First-principles data

tetragonal YSi$_2$ (001) deposited on SrO (100), fit 2 / r²SCAN+rVV10 (remark: this method failed a lab check: work of separation) / work of separation 1.00 J m-2
Mn$_5$Ge$_3$ (0001) deposited on ZrS$_2$ (0001) / r²SCAN+rVV10 (remark: this method failed a lab check: work of separation) / work of separation 1.13 J m-2
NaF (100) deposited on KCl (100), fit 2 / r²SCAN+rVV10 / work of separation 0.215 J m-2 / shortest distance across the interface 2.88 Å / interface dipole (ID) 0.226 eV
RuO$_2$ (110) deposited on NiSi (111) / r²SCAN+rVV10 / work of separation 2.51 J m-2 / shortest distance across the interface 1.64 Å / ΔΦ (RuO$_2$ relative to NiSi) 0.663 eV
Pb (111) deposited on Th (111) / r²SCAN+rVV10 / work of separation 1.80 J m-2 / shortest distance across the interface 3.45 Å / ΔΦ (Pb relative to Th) 0.0789 eV
tetragonal ZrO$_2$ (001) deposited on CoAsS (010) / r²SCAN+rVV10 / work of separation 0.635 J m-2 / shortest distance across the interface 2.07 Å / interface dipole (ID) 0.273 eV
Mg (0001) deposited on tetragonal MoO$_2$ (100), fit 2 / r²SCAN+rVV10 / work of separation 2.18 J m-2 / shortest distance across the interface 2.02 Å / ΔΦ (Mg relative to MoO$_2$) -2.38 eV
RbF (100) deposited on Ba$_2$MgWO$_6$ (100) / r²SCAN+rVV10 / work of separation 1.68 J m-2 / shortest distance across the interface 1.99 Å / interface dipole (ID) -2.33 eV
Pbcn FeAl3Si2(100) on P42/mnm SnO2(101) / r²SCAN+rVV10 (remark: this method failed a lab check: work of separation) / work of separation 2.69 J m-2
InP (110) deposited on RuSb$_2$ (010) / r²SCAN+rVV10 / work of separation 1.30 J m-2 / shortest distance across the interface 2.47 Å / interface dipole (ID) 0.0811 eV
LaOCl (001) deposited on Si (110), fit 2 / r²SCAN+rVV10 / work of separation 0.359 J m-2 / shortest distance across the interface 2.27 Å / interface dipole (ID) -1.14 eV
P63/mmc BN(0001) on I-42d CuInS2(110), fit 2 / r²SCAN+rVV10 / work of separation 0.269 J m-2 / shortest distance across the interface 3.27 Å / interface dipole (ID) -0.240 eV
CrO$_2$ (110) deposited on CoSi$_2$ (111) / r²SCAN+rVV10 / work of separation 2.99 J m-2 / shortest distance across the interface 1.64 Å / ΔΦ (CrO$_2$ relative to CoSi$_2$) 1.06 eV
R-3 CrCl3(0001) on R-3m Ca2Pt3O8(0001) / r²SCAN+rVV10 / work of separation 0.543 J m-2 / shortest distance across the interface 3.03 Å / interface dipole (ID) 2.28 eV
LiBr (110) deposited on ErNiSb (110) / r²SCAN+rVV10 / work of separation 0.585 J m-2 / shortest distance across the interface 2.53 Å / interface dipole (ID) -0.611 eV
Ba$_3$SnO (110) deposited on HfB$_{12}$ (100) / r²SCAN+rVV10 / work of separation 1.32 J m-2 / shortest distance across the interface 2.56 Å / ΔΦ (Ba$_3$SnO relative to HfB$_{12}$) -2.84 eV
R-3m RbSmS2(0001) on I41/amd GdVO4(100) / r²SCAN+rVV10 / work of separation 0.268 J m-2 / shortest distance across the interface 2.85 Å / interface dipole (ID) -2.53 eV
GaS (0001) deposited on TiO$_2$ (100) [P4$_2$/mnm] / r²SCAN+rVV10 / work of separation 0.243 J m-2 / shortest distance across the interface 3.14 Å / interface dipole (ID) -0.0527 eV
La$_2$Sn$_2$O$_7$ (100) deposited on SrTiO$_3$ (100) / r²SCAN+rVV10 / work of separation 1.90 J m-2 / shortest distance across the interface 1.89 Å / interface dipole (ID) -1.10 eV
NaBr (100) deposited on Li$_3$TaO$_4$ (001) / r²SCAN+rVV10 / work of separation 0.516 J m-2 / shortest distance across the interface 2.38 Å / interface dipole (ID) 0.218 eV
GaAs (110) deposited on Cu$_2$CdGeSe$_4$ (001), fit 2 / r²SCAN+rVV10 / work of separation 0.397 J m-2 / shortest distance across the interface 2.41 Å / interface dipole (ID) -0.565 eV
LiCl (100) deposited on cubic CuI (110) / r²SCAN+rVV10 / work of separation 0.165 J m-2 / shortest distance across the interface 3.33 Å / interface dipole (ID) -0.0519 eV
Fm-3m MgO(100) on I4/mcm SrS2(112) / r²SCAN+rVV10 / work of separation 0.658 J m-2 / shortest distance across the interface 2.54 Å / interface dipole (ID) -0.581 eV
MgBr$_2$ (0001) deposited on TeO$_3$ (0001) / r²SCAN+rVV10 / work of separation 0.214 J m-2 / shortest distance across the interface 3.00 Å / interface dipole (ID) -0.867 eV
P42/mnm MgSb2O6(100) on Imm2 SrSi6N8(100) / r²SCAN+rVV10 / work of separation 3.54 J m-2 / shortest distance across the interface 1.66 Å / interface dipole (ID) 0.532 eV
Cr$_2$AlC (0001) deposited on CuAlTe$_2$ (110) / r²SCAN+rVV10 (remark: this method failed a lab check: work of separation) / work of separation 2.36 J m-2
AgAlTe$_2$ (103) deposited on Zr$_3$N$_4$ (100) / r²SCAN+rVV10 / work of separation 1.33 J m-2 / shortest distance across the interface 1.84 Å / interface dipole (ID) 1.93 eV
LiI (100) deposited on KDyS$_2$ (10$\bar{1}$4) / r²SCAN+rVV10 / work of separation 0.600 J m-2 / shortest distance across the interface 2.43 Å / interface dipole (ID) 0.588 eV
Fm-3m K2Te(111) on P-3m1 Ba5Ta4O15(0001) / r²SCAN+rVV10 / work of separation 0.884 J m-2 / shortest distance across the interface 2.74 Å / interface dipole (ID) 0.779 eV
Pd (111) deposited on In$_4$Se$_3$ (010) / r²SCAN+rVV10 (remark: this method failed a lab check: work of separation) / work of separation 1.69 J m-2
LaN (100) deposited on YScO$_3$ (100) / r²SCAN+rVV10 / work of separation 1.04 J m-2 / shortest distance across the interface 2.26 Å / interface dipole (ID) -0.699 eV
TaC (100) deposited on TaB$_2$ (10$\bar{1}$1), fit 2 / r²SCAN+rVV10 / work of separation 2.09 J m-2 / shortest distance across the interface 1.61 Å / ΔΦ (TaC relative to TaB$_2$) -0.796 eV